At the OFR2 level, GaAlSSe2 (Cc, #9) (-1.5% biaxial strain in the (001) plane) shows an atomic volume of 23 Å^3/atom.
At the r2SCAN+rVV10 level, Zr3Ta2Al (Cmmm, #65) shows an electronic DOS in a window of about ±0.4 eV centered on the Fermi energy of 1.025 states/eV per atom.